Computed values

## OH-terminated amorphous SiO2 (4.1 OH nm⁻²), band of the Si-C stretch of CH3 bonded to Si (mixed with the motion of the slab's own bonds; one mode per cell) at the reacting site after the step O-H* + SiMe3Cl → O-SiMe3* + HCl, cell covering 1.5 square nanometres
PBEsol results
remark: not checked against measurements; one small patch, and a learned potential made the glass; the product may have lower forms; less sure, as it couples to atoms that were held
surface-normal component of the infrared intensity per cell: 13 km/mol

## H-terminated Si(110) (apart from the reaction site), band of the bend of SiH bonded to three Si (4 modes per cell) at the reacting site before the step SiH3Cl(g) → SiH3* + Cl* (at two bonded surface atoms (bare Si and bare Si)), cell covering 1.3 square nanometres
rev-vdW-DF2 results
remark: not checked against measurements
surface-normal component of the infrared intensity per cell: 2.2 km/mol

## (0001)-oriented β-Si3N4 with 6.0 NH2 and 6.0 NH surface species per nm², band of the O-C stretch of CH3 bonded to O (3 modes per cell) at the reacting site after the step N-H* + Hf(OMe)4 → N-Hf(OMe)3* + MeOH, cell covering 1.5 square nanometres
rev-vdW-DF2 results
remark: not checked against measurements; the product may have lower forms
surface-normal component of the infrared intensity per cell: 160 km/mol

## hydroxylated α-Al2O3(0001) with a bridging OH density of 15.3 nm⁻², band of the bend of OH bonded to two Al and Mo (2 modes per cell) at the reacting site after the step O-H* + O-MoF5* → (O)2MoF4* + HF (earlier: MoF6 binds at O-H and loses F as HF), cell covering 1.4 square nanometres
rev-vdW-DF2 results
remark: not checked against measurements; the product may have lower forms; less sure, as it couples to atoms that were held
surface-normal component of the infrared intensity per cell: 5.7 km/mol

## H-terminated Ge(110) (apart from the reaction site), band of the As-H stretch of AsH2 bonded to Ge (2 modes per cell) at the reacting site after the step AsH3(g) → AsH2* + H* (at two bonded surface atoms (bare Ge and bare Ge)), cell covering 1.4 square nanometres
PBEsol results
remark: not checked against measurements; the product may have lower forms
surface-normal component of the infrared intensity per cell: 1.3 km/mol

## AlN(10-10), with one NH2 on each top Al and one H on each top N, band of the N-H stretch of weakly hydrogen-bonded NH bonded to three Al (2 modes per cell) at the reacting site before the step N-H* + SiMe3(NMe2) → N-SiMe3* + HNMe2, 0.9 nm² cell
r2SCAN+rVV10 results
remark: not checked against measurements
surface-normal component of the infrared intensity per cell: 36 km/mol

## hydroxylated MgO(111), with 13.1 bridging OH per nm², band of the rock of CH3 bonded to Si (mixed with the antisymmetric Si-C stretch of CH3 bonded to Si; the 3rd highest in wavenumber of 3 such; 2 modes per cell) at the reacting site after the step O-H* + SiMe3(NMe2) → O-SiMe3* + HNMe2, cell covering 0.9 square nanometres
r2SCAN+rVV10 results
remark: not checked against measurements; the product may have lower forms
surface-normal component of the infrared intensity per cell: 0.0 km/mol

## hydroxylated wz-ZnO(0001) with 5.6 OH per nm² in bridging positions, band of the O-H stretch of OH bonded to three Zn (6 modes per cell), cell covering 1.1 square nanometres
PBEsol results
remark: not checked against measurements; the slab has an unscreened polarization field; rough, from few k-points
in-plane IR intensity per cell (x + y): 2.9 km/mol

## clean Ru(0001), band of the Mo-Cl stretch of Cl bonded to Mo and Ru (one mode per cell) at the reacting site after the step MoOCl4 → MoOCl3* + Cl*, cell covering 1.0 square nanometres
r2SCAN+rVV10 results
remark: not checked against measurements; the product may have lower forms
surface-normal component of the infrared intensity per cell: 1.8 km/mol